* Fe [R-3m], (0001) surface, 3.9 Å film: PBEsol+DMFT computed electronic band gap 0.00 eV; vs lab value: bulk Fe (phase not stated): band gap = 0 eV (a metal, no gap)
* Cd$_{8}$SeTe$_{7}$ [No. 160], point defect V$_{\mathrm{Te}}^{0}$ (site 7 of 7), 48-site supercell, all Δμ = 0 relative to the elemental phases: revTPSS (remark: doubtful: it includes the strain energy of another functional's geometry) ΔE$_{f}$ 2.51 eV
* KSrBr3 [Cmcm], (100) surface, 8.8 Å film: PBEsol γ$_{surf}$ 0.30 J/m^2
* Ta$_{3}$Mo [No. 11], (010) surface plane, 6.9 Å thick film: BEEF-vdW DOS within ~0.2 eV of E$_{F}$ 1.043 states/eV per atom
* In$_{2}$Ga$_{2}$AsSb$_{3}$ [No. 156]: PBEsol computed electronic gap between occupied and empty levels 0.000 eV
* PuNTe [No. 129], point defect Sb$_{\mathrm{Te}}$, 25% Sb doping: rVV10 a 4.004 angstrom, mean distance between the dopant and its 18 nearest neighbours 3.676 angstrom, change in average atomic volume 0.662 %
* RhAl6Ge2 [P-62m]: PBEsol lowest optical-branch frequency at the BZ center (negative for an imaginary mode) 86.03 cm^-1
* Ca$_{3}$PdCu [No. 11], (010) surface plane, 8.3 Å thick film: GAM (remark: doubtful: it includes the strain energy of another functional's geometry) γ$_{surf}$ 0.74 J/m^2